Calculated properties

PdPtSTe (Pmm2)
functional: revTPSS
remark: doubtful
DOS within ~0.4 eV of E_F: 0.191 states/eV per atom

intermetallic Mn2Fe2Ni3Pt9 (I4/mmm)
functional: DFT-PBE
DOS within ~0.4 eV of E_F: 0.797 states/eV per atom
electron spin polarization in an energy window around E_F: -16.55 %
maximum atom-resolved spin moment: 3.758 Bohr magnetons
energy relative to the composition-weighted average of MnFeNi6 and MnFePt6 in their P4/mmm forms: -37.31 meV/atom